{"formula": "In8As5Sb3", "sg": "Pm", "case": "-1.5% biaxial strain in the (100) plane", "xc": "PET-OMat-S (machine-learned potential)", "mean atomic volume [A^3/atom]": 31.6}